Computed values

Calculations on the reaction Si2H6* → SiH3SiH2* + H* on Ru(0001) precovered with 1.9 acac per nm² (1.59 nm² cell, acac: acetylacetonate) with harmonic transition-state theory on optB88-vdW//rev-vdW-DF2 (remark: the same calculation in rev-vdW-DF2 missed its lab check on clean surfaces' barriers; an adsorbate has partly split; it may split as it lands) yield a log10 k_f(200 °C) in s⁻¹ of 13.0, a log10 k_f(300 °C) in s⁻¹ of 13.1 and a log10 k_f(400 °C) in s⁻¹ of 13.1.
With HSE06 ΔSCF on r²SCAN geometries, we obtain for a Ga atom (with a share of the trapped electrons; neighbours O at 1.86, 1.92 and 1.95 Å; nearest metal Zn at 2.41 Å; 3.28 Å from the defect) at interstitial H (charge -1; as a hydroxyl; nearest metals Zn at 2.3 Å, Zn at 2.3 Å, Ga at 2.5 Å, Ga at 2.8 Å and In at 3.0 Å) in amorphous In-Ga-Zn-O (In:Ga:Zn = 1:1:2) (remark: not checked against measurements; a learned potential made the glass; metals trap two of the electrons, and in HSE06 such forms are almost never as stable as charge +1; without the cell's charged background, about 0.2 eV higher per unit of positive charge) a Ga 2p core-level shift (CLS) from the mean Ga binding energy in the pristine film of -0.56 eV.
Calculations on the gas-phase dissociative ionization e⁻ + MoCl4(PMe3)2 → MoCl3(PMe3)2⁺ + Cl + 2 e⁻ with PBE0-D3(BJ)//ωB97X-D3(BJ) (remark: not checked against measurements) yield a thermodynamic threshold (T = 0 K) of 9.12 eV.
With transition-state theory on r²SCAN+rVV10, we obtain for bis(tert-butylimido)bis(dimethylamido)molybdenum adsorbed on a full inhibitor layer of butylphosphonic acid (bound by BuPO3H2 + OH* → PC4H10O3* + H2O; 5.4 per nm²) on OH-terminated amorphous Al₂O₃ (7.2 OH nm⁻²) (1.11 nm² cell, gas at 10 Pa) (remark: not checked against measurements; crowded by its periodic images; one patch of a glass that a learned potential made; the reference layer relaxed to a lower form; the slab has a lower form; with estimated vibrations) a log10(equilibrium coverage) of the molecularly adsorbed species at 250 °C, as a fraction of sites and with reactions neglected of -9.1.
With r²SCAN+rVV10, we obtain for the reaction Zn-O + H2O → Zn-OH + H-O of one molecule with one Zn-O bond in InGaZnO₄ (amorphous) (at one 1.98 Å bond picked as typical, with the attacked Zn bonded to 4 O, and the leaving O to 3 Zn and 1 In at angles of 86°, 109° and 114° to the bond, in the product) (remark: a learned potential made the glass; other bonds change too; the molecule falls apart with no barrier) a r(Zn_attacked–O_leaving) of 2.99 Å, an interatomic distance from the attacked Zn center to the O of the reacting molecule of 1.97 Å, a distance between the attacking molecule's oxygen and the transferring hydrogen of 1.42 Å and an O···H distance (leaving atom to transferred atom) of 1.03 Å.
Calculations on the etch step (*Ge)3GeH + HCl(g) → (*Ge)2GeHCl + *GeH (HCl breaking the Ge-Ge back bond) on Ge(111) surface with each topmost Ge atom bonded to one H atom (1.25 nm² cell) with rev-vdW-DF2//r²SCAN+rVV10 (remark: not checked against measurements) yield an E_ads of the reactant (negative if bound) of -0.15 eV and a ΔE_rxn from isolated reactants to product of 0.36 eV.
Calculations on Al on Si's site next to a vacancy of Si in diamond cubic Si (space group Fd-3m) (charge 0, spin 1/2, about C2h symmetry, nucleus: Si with 3 Si at 2.36 to 2.40 Å and 1 Al at 2.77 Å, with the most spin, mean of 2 alike) with hybrid DFT (HSE06) (remark: sensitive to the k-mesh; the isotropic part lacks core polarization) yield a ²⁹Si isotropic hyperfine coupling constant of -165 MHz and a ²⁹Si anisotropic hyperfine parameter b (with A∥ = a + 2b) of -20.9 MHz.
Calculations on gaseous ZnCl2(NH3) (name: amminedichlorozinc) with B2GP-PLYP-D3(BJ)//ωB97X-D3(BJ) (remark: not checked against measurements) yield an ionization energy without geometry relaxation of 10.68 eV, an IP_ad of 9.89 eV, an EA_vert of 0.17 eV, an electron affinity (adiabatic) of 0.42 eV and a VDE of the anion of 1.73 eV.
Calculations on the reaction HfCl4 → HfCl4* (between the inhibitors) at a full inhibitor layer of 3-hexyne (bound by hexyne → C6H9* + ½ H2; 3.3 per nm²), less one molecule per cell, on bare Mo(110) (1.54 nm² cell) with r²SCAN+rVV10 (remark: not checked against measurements; the top may be a constrained point on the way into the layer) yield an energy of the transition state with respect to the separated reactants of -0.35 eV and an activation energy E_a referenced to the adsorbed state of 0.20 eV.
With PBE0-D3(BJ)//ωB97X-D3(BJ), we obtain for gaseous Rh(hfac)(C2H4)2 (name: bis(ethylene)(hexafluoroacetylacetonato)rhodium) (remark: not checked against measurements) an ionization energy without geometry relaxation of 8.00 eV, an IP_ad of 7.79 eV, an EA_vert of 1.18 eV, an electron affinity (adiabatic) of 1.61 eV and a VDE of the anion of 1.96 eV.
Calculations on an O atom (bonded to 3 In; 3.63 Å from the defect) at interstitial H (charge +1; as a hydroxyl; nearest metals Zn at 2.3 Å, Zn at 2.3 Å, In at 2.6 Å, Ga at 2.8 Å and In at 3.0 Å) in amorphous In-Ga-Zn-O (In:Ga:Zn = 2:1:1) with DFT (r2SCAN) (remark: not checked against measurements; a learned potential made the glass; without the cell's charged background, about 0.2 eV higher per unit of positive charge; with the core hole its sign may differ) yield an initial-state contribution to the O 1s binding energy shift from the average over O atoms in the defect-free film of 0.32 eV and an initial-state O 1s core-level shift (CLS) from the same atom's binding energy in the pristine structure of -0.05 eV.
With ωB97M-V//ωB97X-D3(BJ), we obtain for the gas-phase ligand exchange via proton transfer NbF₅ + (CH₃)₃CNH₂ → Nb((CH₃)₃CNH)F₄ + HF (remark: this method missed its lab check on transition metals' reaction enthalpies) an enthalpy of reaction at 298 K of 46.2 kJ mol⁻¹, a reaction Gibbs energy Δ_rG at 100 °C and 1 bar of 53.8 kJ mol⁻¹, a reaction Gibbs energy Δ_rG at 200 °C and 1 bar of 56.2 kJ mol⁻¹, a reaction Gibbs energy Δ_rG at 300 °C and 1 bar of 58.6 kJ mol⁻¹ and a reaction Gibbs energy Δ_rG at 400 °C and 1 bar of 60.9 kJ mol⁻¹.